CCa$_{6}$O$_{2}$Si (space group Fm$\bar{3}$m) was studied in PBE (remark: doubtful: the cell and its end members may not have kept one structure), where its mixing energy relative to Ca$_{3}$SiO and Ca$_{3}$CO in the Pm$\bar{3}$m structure equals 13.61 meV/atom.